Simulation summary

| crystal | symmetry | functional | result |
|---|---|---|---|
| Al5P3Sb2 | I-4m2 | PBEsol | C13 53.79 GPa; C33 102.0 GPa; C44 46.34 GPa; ν (Hill average) 0.278; Vickers hardness predicted by an empirical model 5.581 GPa; polycrystalline longitudinal sound velocity 6.031 km s⁻¹ |
| FeGeN2 | No. 194 | r2SCAN | C13 145.7 GPa; C33 482.7 GPa; C44 127.8 GPa; highest spin moment of any atom 1.800 μB; ν (Hill average) 0.224; polycrystalline longitudinal sound velocity 6.995 km s⁻¹ |
| CaZnGa2 | No. 166 | PBEsol | C13 32.12 GPa; C33 63.77 GPa; C44 35.11 GPa; ħω_p (directional average) 5.448 eV; bare in-plane plasma frequency ωp,ab 5.852 eV; c-axis Drude plasma frequency 4.533 eV |
| Hf2CCd | No. 160 | PBEsol | C13 57.77 GPa; C33 216.8 GPa; C44 19.73 GPa; ħω_p (directional average) 3.792 eV; bare in-plane plasma frequency ωp,ab 4.372 eV; c-axis Drude plasma frequency 2.214 eV |